Simulation summary

crystal  system  functional  remark  Arrhenius activation energy at 250 °C, relative to the adsorbed state [eV]  log10 of the prefactor of the reaction from the adsorbed state in s⁻¹ at 250 °C  common logarithm of the forward reaction rate coefficient (per second, from the adsorbed state) at 250 °C  log10 of the reverse rate constant in s⁻¹ at 250 °C  log10(forward TOF / s⁻¹) at 250 °C, without the back reaction
amorphous HfO₂ with 6.7×10¹⁴ OH/cm²  reaction HfCl4 → HfCl3* + Cl* at a full inhibitor layer of 1,2,4-triazole (bound by triazole + OH* → C2H2N3* + H2O; 4.2 per nm²), less one molecule per cell,, surface cell area 1.19 nm², p = 10 Pa  transition-state theory on r2SCAN+rVV10  not checked against measurements; an unconfirmed saddle; one patch of a glass that a learned potential made; with estimated vibrations  1.12  12.8  2.0  1.7  1.7